Simulation summary

- RhAgCu2 (space group P4/mmm): DFT-r2SCAN electronic density of states near the Fermi level (within about 0.2 eV) 0.585 states/eV per atom, avg. Fermi velocity vF 4.771 10⁵ m/s, GH 44.69 GPa, polycrystalline Young's modulus (Hill) 123.2 GPa, C11 284.2 GPa, C12 61.82 GPa
- β-LiAl (space group Fd-3m): DFT-r2SCAN intrinsic resistivity at 300 K 39.3 uOhm cm [experiment: resistivity 10 μΩ cm (NaTl type, approximate value)]